First-principles data

compound; space group; case; theory; remark; result; lab value
ZrTiPt2Si2; P-4m2; -0.8% biaxial strain in the (100) plane; r²SCAN+D3(BJ); -; static dielectric constant ε_0 20.1; -
Zr3TiTe8; #166; -; r²SCAN+D3(BJ); -; "lattice constant a 7.867 Å; lattice constant c 20.83 Å; density 5.991 g cm⁻³; mean nearest-neighbor separation 2.842 Å"; -
AuAl3P4; #156; -; r2SCAN; -; computed energy gap 0.00 eV; -
In2TeS4; #12; -; r²SCAN+D3(BJ); -; lowest optical-branch frequency at the BZ center (negative for an imaginary mode) -62.94 1/cm; -
Ca2Au2SeTeF2; #99; -; PBEsol; doubtful: the gap is so narrow that the bands may be inverted; CBM effective mass 0.15 m_e; -
barium hexafluoroiridate(IV); #166; biaxially strained by -1.5% in the (11-20) plane; PBEsol; -; magnetic moment per atom 0.12 μB/atom; -
geikielite (magnesium titanate); #148; -1.2% [1-100] uniaxial strain; r2SCAN; -; "strain energy 1.251 meV/atom; uniaxial normal stress (compression negative) -3.269 GPa"; -
La3In2Al; #164; -; MACE-MPA-0 (machine-learned potential); without LO-TO splitting; highest Γ-point phonon frequency 181 1/cm; -
GaAl2N2P; #8; -; r2SCAN; -; computed energy gap 0.49 eV; -
Pt3TeS3Se2; #156; -; r²SCAN+D3(BJ); -; "lattice constant a 3.698 Å; lattice constant c 15.28 Å; density 8.876 g cm⁻³; mean nearest-neighbor separation 2.473 Å"; -
TaNb7; #123; -; rMGGAC; -; density of states within about 0.2 eV of the Fermi energy 1.440 states/eV per atom; -
CsCo2P2; #139; -0.8% [001] uniaxial strain; r2SCAN; -; "lattice constant a 3.674 Å; lattice constant c 14.48 Å; density 5.313 g cm⁻³; mean nearest-neighbor separation 2.459 Å; shortest P–X distance (X in the first shell) 2.182 Å; longest P–neighbour distance in the first coordination sphere 2.182 Å"; -
α-titanium; #194; -; HSE06; -; computed energy gap 0.00 eV; band gap 0 eV (a metal, no gap)
Sr4GeS5; I4; at 1 GPa; r²SCAN+rVV10; -; computed direct band gap 2.934 eV; -
Ti2SiMoC4; #156; -; HSE06; -; formation energy -0.02 eV per atom; -
Ta5V; #123; -; SevenNet-l3i5 (machine-learned potential); -; compression modulus 187 GPa; -
TlMgYCl6; P312; -; HSE06; -; formation energy -2.06 eV per atom; -
Mg3Y2La; #123; -; MACE-MPA-0 (machine-learned potential); -; compression modulus 39 GPa; -
CaAu2Si; #166; -; PBEsol; -; "product of resistivity and electron mean free path, averaged over directions 11.47 10⁻¹⁶ Ω m²; in-plane ρλ product 8.416 10⁻¹⁶ Ω m²; ρλ along the c-axis 41.80 10⁻¹⁶ Ω m²; Hill-averaged Poisson ratio 0.325; v_L (polycrystal) 3.473 km/s; S-wave velocity of the polycrystalline material 1.767 km/s"; -
Ir2PdSi2; #127; -; r2SCAN; -; V/N 13.7 Å^3/atom; -
SiGe4C; #156; -; GFN1-xTB (tight binding); -; V/N 20.4 Å^3/atom; -
MoFe3; #139; -; SCAN+rVV10; doubtful: it relaxed to a cell whose proportions differ from the given one's by over 8%; formation energy 0.19 eV per atom; -
Hf2MnFeRu4; #139; -; r2SCAN; -; V/N 15.1 Å^3/atom; -
Mg4Pd3AuAl2; C2; -; WC; -; density of states within about 0.4 eV of the Fermi energy 0.358 states/eV per atom; -
Na2In2TeSe3; #5; -; PBEsol; -; V/N 31.6 Å^3/atom; -
platinum; -; uniaxial ε_[111] = +3%, ε_⊥ = 0; MEAM (force field); -; "strain energy 14.74 meV/atom; uniaxial normal stress (compression negative) 9.874 GPa"; -
KNaTl2I4; #10; -1.5% [100] uniaxial strain; evGW@r²SCAN; -; computed energy gap 4.85 eV; -
Sc2ZnTiO6; #148; -; PBEsol; -; "hole eff. mass (directional harmonic avg.) 1.063 m_e; Hill shear modulus 66.24 GPa; Hill Young's modulus E_H 173.7 GPa; C11 279.0 GPa; C12 148.9 GPa"; -
LiAlSe2; P-4m2; -; r2SCAN; -; CBM effective mass 0.24 m_e; -
KBaTi2O6; #25; -; MACE-MPA-0 (machine-learned potential); without LO-TO splitting; highest Γ-point phonon frequency 552 1/cm; -
LiZrRuP; F-43m; -; HSE06; -; formation energy -0.79 eV per atom; -
YPd2Al3; P6/mmm; -; PBEsol; -; V/N 17.2 Å^3/atom; -